Simulation summary

formula, symmetry, system, method, calculated smallest direct gap [eV]
C18H16N4O2, P-1, at 2 GPa, GLLB-SC, 2.362